{"compound": "carbon (C)", "space_group": "Fd-3m, cubic", "system": "substitutional Sc atom, charge 0, spin 1/2, about Cs symmetry, nucleus: C with 4 C at 1.52 to 1.55 Å, 2.23 Å from the atom with the most spin, mean of 2 alike", "method": "PBEsol on HSE06 geometries", "isotropic ¹³C hyperfine coupling a [MHz]": 25.9, "axial ¹³C hyperfine coupling b (A∥ = a + 2b) [MHz]": 3.51, "net spin on the atom (in its Voronoi cell) [electrons]": 0.029}
{"compound": "4H-carborundum", "space_group": "P63mc, hexagonal", "system": "Cd substitutional on Si, 4H polytype, charge 0, spin 1, on the hexagonal site of Si, about Cs symmetry, nucleus: C with 4 Si at 1.88 to 1.89 Å, 2.89 Å from the atom with the most spin", "method": "DD-PBE0 on HSE06 geometries", "isotropic ¹³C hyperfine coupling a [MHz]": 6.18, "axial ¹³C hyperfine coupling b (A∥ = a + 2b) [MHz]": 2.71, "net spin on the atom (in its Voronoi cell) [electrons]": 0.049}